Computed values

TiRh2Al3 (P4/mmm) / DFT (PBEsol) (remark: without LO-TO splitting) / highest optical phonon frequency at Γ: 397 cm-1
BeZnTe2 (I-42d) / DFT (PBEsol) (remark: without LO-TO splitting) / highest optical phonon frequency at Γ: 478 cm-1